Pd2AlGe (P21/c, no. 14) was studied in r2SCAN meta-GGA, where its mean Ge-site bond distance (CN = 8) equals 2.632 Å.